crystal; case; theory; remark; Cl 2p3/2 binding-energy shift excluding final-state relaxation, relative to Cl bound to Si in gaseous Si2Cl6 [eV]
hexagonal La2O3 with a bare (0001) surface; Cl atom (bonded to 2 La of the surface) of reacted Si2Cl6 (split into Cl4Si2 (on La and O) and 2 × Cl (on La)), coverage 0.83 per nm²; r2SCAN ΔSCF on r2SCAN+rVV10 geometries; "not checked against measurements; other products may be lower"; -2.96